We ran r2SCAN+rVV10 on BPS<sub>4</sub> (011) [I222] (top layer S, then S and BP) and found that its outward relaxation of surface S atoms relative to the slab center is 0.05 Å.
When Cr<sub>3</sub>CAs (130) [Cmcm] (top layer As, then 3 Cr) is calculated with r²SCAN, the outward relaxation of surface As atoms relative to the slab center is 0.17 Å.
We ran r2SCAN+rVV10 on C<sub>6</sub>H<sub>8</sub>CdN<sub>10</sub>O<sub>4</sub> (110) [C2/c] (top layer H, then N) and found that its outward relaxation of surface H atoms relative to the slab center is 0.18 Å.
When the (110) face of Al<sub>5</sub>O<sub>6</sub>(BO<sub>3</sub>) [Cmc2<sub>1</sub>] (top layer O (out of AlO<sub>2</sub>), then AlO (out of AlO<sub>2</sub>) and Al) is calculated with r²SCAN, the outward relaxation of surface O atoms relative to the slab center is -0.01 Å.
When Sr<sub>3</sub>Sc<sub>2</sub>O<sub>6</sub> (103) [I4/mmm] (top layer Sr, then 2 O) is calculated with r²SCAN, the outward relaxation of surface Sr atoms relative to the slab center is -0.30 Å.
We ran r²SCAN on the (10-10) surface of ScTe [P63/mmc] (ending in Te (out of Sc2Te) over 2 Sc (out of Sc2Te) and 2 Te) and found that its outward relaxation of surface Te atoms relative to the slab center is -0.12 Å.
We ran r2SCAN+rVV10 on Ba<sub>2</sub>SrSnO (121) [Imma] (top layer Ba (out of BaSr), then Sr (out of BaSr) and Ba<sub>2</sub>Sn<sub>2</sub>O<sub>2</sub>) and found that its outward relaxation of surface Ba atoms relative to the slab center is -0.13 Å.
When Nb<sub>3</sub>VS<sub>6</sub> (0001) [P6<sub>3</sub>22] (top layer a half-occupied layer of V, then 3 S) is calculated with r²SCAN, the outward relaxation of surface V atoms relative to the slab center is -0.17 Å.